Computed values

Calculations on Hg3Ag (Pmm2, No. 25) with DFT (r2SCAN) yield a density of 13.32 g/cm³, a mean distance to the nearest neighbour of 3.030 Å, a lattice constant a of 3.264 Å, a lattice constant b of 5.227 Å, a lattice constant c of 5.186 Å and a mean distance from the Hg site to its 12 nearest neighbours of 3.157 Å.